DFT results

Calculations on a surface O atom (bonded to 2 Sn, and to Si of the adsorbate; level with the adsorbate-free surface's top heavy atom) beside reacted SiMe3Cl (split into C3H9Si (on O) and Cl (on Sn)) on bare rutile SnO2(110) (coverage 0.78 per nm²) with r2SCAN+rVV10 (remark: other products may be lower) yield a d_O-Sn of 2.12 Å and an oxygen–silicon bond distance to the adsorbate of 1.71 Å.